ordered CaNbSn<sub>0.5</sub>Ge<sub>0.5</sub> (space group Cmcm, No. 63), -1% uniaxial strain along [010]
functional: SevenNet-l3i5 (machine-learned potential)
cell volume per atom: 23.4 Å³ per atom

LaLuPBi (space group R3m)
functional: WC
remark: doubtful: it includes the strain energy of another functional's geometry
ΔE<sub>f</sub>: -1.19 eV/atom

L12 titanium trialuminide, -2% uniaxial strain along [110]
functional: r2SCAN
computed energy band gap: 0.00 eV
experiment: unstrained TiAl3 (phase not stated): band gap 0 eV (metallic, no gap)

Mo<sub>3</sub>MnSn<sub>2</sub>C<sub>2</sub> (space group P3m1, No. 156)
functional: r2SCAN
mean density of states in a window of roughly ±0.2 eV centred on E<sub>F</sub>: 0.594 states/eV per atom
electron spin polarization in an energy window around E<sub>F</sub>: 19.73 %
highest spin magnetic moment among all atomic sites: 3.352 Bohr magnetons